Crystal & Space group & System & Functional & Remark & Result & experiment \\
\hline
monoclinic Ga4O7Sr & No. 15 & Sc dopant on a Ga site (site 2 of 2), 1 out of 8 & hybrid DFT (HSE06) & - & calculated largest energy gap near the Fermi level 4.463 eV; calculated E_gap (HOMO-LUMO) 4.463 eV & - \\
orthorhombic CaMnSe3Sr & No. 63 & - & TASK & not the ground state & calculated largest energy gap near the Fermi level 2.450 eV; calculated E_gap (HOMO-LUMO) 2.450 eV & - \\
tetragonal As2Zn & No. 98 & neutral As self-interstitial, supercell size: 24 atoms & hybrid DFT (HSE06) & - & calculated largest energy gap near the Fermi level 0.614 eV; calculated E_gap (HOMO-LUMO) 0.000 eV & undoped As2Zn (P21/c): band gap = 0.9 eV (298 K) \\
A-type O3Y2 & - & - & hybrid DFT (HSE06) & - & calculated largest energy gap near the Fermi level 5.759 eV; calculated E_gap (HOMO-LUMO) 5.759 eV & O3Y2 (Ia-3): band gap = 5.5 eV \\
monoclinic ordered Ga0.25Al0.75As & No. 8 & Ge dopant on a Ga site (site 1 of 2), 1 out of 4 & MGGAC & doubtful: the moment doesn't fit the electron count, so bands are partly filled on this k-mesh & calculated largest energy gap near the Fermi level 1.363 eV; calculated E_gap (HOMO-LUMO) 0.000 eV & undoped Ga0.25Al0.75As (alloy, F-43m): band gap = 2.0 eV (300 K, indirect, Schottky barrier photoresponse) \\
rhombohedral C6Si5Sn & No. 146 & Sb dopant on a Si site (site 2 of 3), Sb doping level: 20% & DFT (PBEsol) & - & calculated largest energy gap near the Fermi level 1.845 eV; calculated E_gap (HOMO-LUMO) 0.000 eV & - \\
zinc-blende CdTe & No. 216 & Nb dopant on a Cd site, Nb doping level: 25% & hybrid DFT (HSE06) & doubtful: the moment doesn't fit the electron count, so bands are partly filled on this k-mesh & calculated largest energy gap near the Fermi level 0.659 eV; calculated E_gap (HOMO-LUMO) 0.000 eV; M_tot per cell 2.749 Bohr magnetons; maximum local spin moment 1.897 Bohr magnetons & undoped CdTe (zincblende, F-43m): band gap = 1.56 eV (300 K) \\
HP2-S2Si & - & Cu dopant on a Si site (site 2 of 3), 1 out of 12 & TASK & doubtful: the moment doesn't fit the electron count, so bands are partly filled on this k-mesh & calculated largest energy gap near the Fermi level 3.050 eV; calculated E_gap (HOMO-LUMO) 0.000 eV & - \\
monoclinic AuKMgSe2 & No. 13 & neutral O at an interstitial site, supercell size: 30 atoms & HISS+SOC & - & calculated largest energy gap near the Fermi level 3.179 eV; calculated E_gap (HOMO-LUMO) 3.179 eV & - \\
rhombohedral AlIn6P7 & No. 160 & - & r²SCANh & - & calculated largest energy gap near the Fermi level 1.746 eV; calculated E_gap (HOMO-LUMO) 1.746 eV & - \\
monoclinic AgNaSe4Y2 & No. 10 & neutral Ag-on-Se antisite (next to 1 Ag, 2 Na and 3 Y), supercell size: 32 atoms & DFT (r2SCAN) & doubtful: the moment doesn't fit the electron count, so bands are partly filled on this k-mesh & calculated largest energy gap near the Fermi level 1.880 eV; calculated E_gap (HOMO-LUMO) 0.000 eV & - \\
trigonal B7ClFe3O13 boracite & - & neutral vacancy on the B sublattice (site 3 of 3), supercell size: 48 atoms & r²SCAN-L & - & calculated largest energy gap near the Fermi level 0.596 eV; calculated E_gap (HOMO-LUMO) 0.000 eV & - \\